First-principles data

| compound | space group | functional | result |
|---|---|---|---|
| monoclinic Cu2HgIn2S5 | Cm | HSE06 | energy of formation -0.55 eV/atom |
| triclinic SrFe2(P2O7)2 | P-1 | HSE06 | computed band gap 3.92 eV |
| rhombohedral Cs4BaI6 | R-3c | r2SCAN+rVV10 | shear modulus 6 GPa; Young's modulus 15 GPa |
| tetragonal Nb3Si2 | P4/mbm | r2SCAN | shear modulus 121 GPa; Young's modulus 303 GPa |